Simulation summary

Crystal	Symmetry	Theory	Theoretical E_gap [eV]	measured
orthorhombic Cs2Fe2O3Se	Pnc2	r²SCAN	2.34	-
CsCuSe4	P21	r²SCAN	1.37	-
hexagonal CaCdZn	P-6m2	GGA-PBEsol	0.00	-
trigonal Cu2SnSiS4	P3121	HSE	2.21	-
orthorhombic RbCu2I3	Cmcm	HSE	3.51	-
AgIO3	R3c	HSE	3.89	AgIO3 (Pca21): band gap 3.4 eV (approximate value)
SbAsTe3	R3c	r2SCAN+rVV10	0.99	-
cubic Ba3PCl3	Pm-3m	HSE	1.64	-
PdICl	P3m1	HSE	1.46	-
orthorhombic BaSrPdH4	Pnma	DD-r2SCANH with spin-orbit coupling	2.65	-
orthorhombic RbGe2Br5	Ama2	HSE	2.96	-
Os8Al9	I4/mmm	r²SCAN	0.00	-
tetragonal K2Ni(CN)2	I4/mmm	r²SCAN	0.93	-
trigonal SrMg2Sb2	P-3m1	HSE	1.51	-
tetragonal NaCrF4	P-421m	HSE	5.44	-
Li2Al2SiTe6	Cc	r2SCANh	1.62	-
orthorhombic CsNaPdH2	Cmcm	HSE	0.83	-
orthorhombic Nb3GeN	Cmcm	r²SCAN	0.00	-
orthorhombic CsCu3ZrS4	C2221	HSE	2.88	-
triclinic Cu3MoO6	P1	HSE	2.76	-
K2PtS2	Immm	HSE	2.37	-
monoclinic Fe2OBr4	C2/m	r2SCAN+U+rVV10	2.21	-
rhombohedral TaON	R-3m	r²SCAN	1.47	TaON (P21/c): band gap 2.5 eV (approximate value)
double perovskite Cs2CuInBr6	-	HSE	0.48	-